DFT results

Task: estimate the r2SCAN result for Ga₂P₃H₃ in Cc.
Answer: ρ 2.95 g cm⁻³, formation energy with respect to competing phases 71 meV atom⁻¹ and cohesive energy 3.06 eV atom⁻¹

Task: estimate the PBE0 result for Ba2NiPoO6 in Fm-3m.
Answer: computed bandgap 1.72 eV

Q: What does r2SCAN+D4 give for Sb₂Po₂Te in R-3m?
A: The computed bandgap is 0.00 eV.

Task: estimate the r2SCAN+rVV10 result for RbTlTeBr₆ in F-43m.
Answer: magnetic moment 0.00 μ_B/atom